DFT results

(01-1) Hf7O16Zr surface (P1, no. 1) by r²SCAN+rVV10 (remark: may be polar) → surface energy γ 1.90 J m⁻²
(11-20) Ga3Ti2Zr3 surface (P6_3/mcm, no. 193) by r²SCAN+rVV10 → surface energy γ 2.26 J m⁻²
Ge3Te4 (R-3m), (0001) surface by r2SCAN → surface energy γ 0.06 J m⁻²
(-121) Nb5Ta4Ti2 surface (P-1, no. 2) by r2SCAN → surface energy γ 2.31 J m⁻²